crystal; theory; W-F distance (reacting bond in the first reactant) [Å]; W-F Mayer bond order (reacting bond in the first reactant); Hirshfeld charge on the W in the first reactant [e]; B-H distance (reacting bond in the second reactant) [Å]; B-H Mayer bond order (reacting bond in the second reactant); Hirshfeld charge on the B in the second reactant [e]
homogeneous gas reaction in which WH3F3 and BH3 swap ligands to yield WH4F2 and BH2F; ωB97X-D3(BJ); 1.82; 1.13; 0.69; 1.20; 0.98; 0.18